Simulation summary

compound	space group	system	method	remark	result
rhombohedral MoTi2NbN4	R3m	-	SevenNet-0 (machine-learned potential)	without LO-TO splitting	highest optical phonon frequency at Γ 641 cm⁻¹
LiCaBN2	I-4m2	-	LDA	-	enthalpy of formation -1.3 eV atom⁻¹
tetragonal Ru2NiAgAl2	P4mm	at 5 GPa	r²SCAN	-	a 2.926 angstrom; c 18.52 angstrom; density 8.853 g cm⁻³; mean nearest-neighbor separation 2.531 angstrom; d_avg (Ag site to first-shell neighbours) 2.816 angstrom
orthorhombic Sr2Pt2SiGe5	Amm2	-	r²SCAN	-	density 7.856 g cm⁻³; mean nearest-neighbor separation 2.635 angstrom; a 6.333 angstrom; b 6.382 angstrom; c 10.01 angstrom; mean distance between the platinum site and the 5 closest atoms 2.500 angstrom
trigonal NbSn2PtTe8	P3m1	-	rev-vdW-DF2	-	density of electronic states g(E) within roughly 0.4 eV on either side of the Fermi level 0.585 states/eV per atom
rhombohedral InGa2Al3P6	R3	-	PET-MAD-S 1.6+D3(BJ) (machine-learned potential)	-	G_VRH 45.11 GPa; E_VRH 114.0 GPa; second-order elastic constant C11 146.3 GPa; second-order elastic constant C12 55.58 GPa; second-order elastic constant C13 36.64 GPa; second-order elastic constant C33 172.0 GPa
orthorhombic Ni3Cu2Zn3	Immm	+3% (001) biaxial strain	r²SCAN	-	a 2.856 angstrom; b 4.201 angstrom; c 16.11 angstrom; density 8.578 g cm⁻³; mean nearest-neighbor separation 2.464 angstrom; shortest Ni–neighbor distance in the first coordination shell 2.443 angstrom
In3GaAs3P	P4/mmm	-	BEEF-vdW	-	cell volume per atom 23 Å3/atom